Simulation summary

- Sn₂Rh₂Sr in I4/mmm, No. 139: r²SCAN length of lattice vector a 4.439 Å, lattice parameter c 11.51 Å, calculated density 7.774 g/cm3, average nearest-neighbour interatomic distance 2.778 Å, minimum interatomic distance 2.600 Å
- VHf₂C₃ in P-3m1, No. 164, (10-10) slab, 5.5 Å thick film: GGA-PBEsol calculated bandgap 0.0 eV
- NiYLa₂ in Pnma, No. 62: r²SCAN calculated bandgap 0.0 eV
- Al₂B₂P₃Sb in R3m, No. 160: PET-OMat-S (machine-learned potential) (remark: without LO-TO splitting) ω_max(Γ) 727 cm-1
- AgMnSe2 in R3m, (11-20) surface, 7.3 Å film: HSE (remark: not the ground state) net magnetization 1.0 Bohr magnetons per atom
- Cu₄PtPd₃ in Im-3m, No. 229: GGA-PBEsol (remark: doubtful: the average over energy may be far from the value at the Fermi level itself, and can even change the other way) DOS near EF (about ±0.4 eV) 1.160 states/eV per atom
- SnBeSb₂, slab cut parallel to the (110) plane, roughly 11 angstroms thick, using the ordered phase's crystallographic axes: GGA-PBEsol calculated bandgap 0.0 eV
- CaKBr₃ in R-3, No. 148, (11-20) slab, 7.6 Å thick film: HSE calculated bandgap 5.5 eV
- Co2SnGe in P21/c, (010) surface, 9.4 Å film: HSE work function φ 4.3 eV
- GaInNSb in Pmn2₁, No. 31, Si substituting for N (Si_N), substituted fraction x = 1/8: r2SCAN-L (remark: doubtful: it includes the strain energy of another functional's geometry) substitution energy E_sub 0.2 eV
- FeZr₃ in P4/mmm, No. 123, (110) slab, 4.5 Å thick film: r²SCAN DOS near EF (about ±0.2 eV) 1.062 states/eV per atom, spin polarization near EF -24.99 %
- USbBi in P4/nmm, No. 129: PBEsol+SOC DOS near EF (about ±0.4 eV) 1.703 states/eV per atom, largest on-site spin moment 1.622 Bohr magnetons, maximum absolute site-resolved orbital moment m_orb 2.819 Bohr magnetons